## normal spinel Al2MgO4, S-for-O substitution
r²SCAN results
Bader charge of the S atom in charge state +4: 0.95 e
Bader charge of the S atom in charge state +2: -0.46 e
Bader charge of the S atom in charge state +1: -1.08 e
Bader charge of the S atom in charge state 0: -1.65 e

## monoclinic ZrO2, S-for-O substitution, Wyckoff 4e, neighbour shell 3 × Zr + 1 × O, d_avg = 2.21 Å
r²SCAN results
Bader charge of the S atom in charge state +4: 0.94 e